| formula | system | theory | remark | log10 of the uptake rate on H-terminated Si(110) over that on SiO2 (150 °C) | log10 of the uptake rate on H-terminated Si(110) over that on SiO2 (250 °C) | log10 of the uptake rate on H-terminated Si(110) over that on SiO2 (350 °C) |
|---|---|---|---|---|---|---|
| Si(110) bearing one H per top Si atom, paired against amorphous SiO₂ with an OH coverage of 4.1 nm⁻² | initial uptake of Mo(CO)6 with no inhibitor, precursor pressure of 10 Pa | transition-state theory on r2SCAN+rVV10 (no better than guessing on published processes) | this method missed its lab check on sticking probabilities; first steps on ideal surfaces, not a film's selectivity; one patch of a glass that a learned potential made; the slab has a lower form; this approach missed its lab check on selectivity | -8.6 | -6.7 | -5.5 |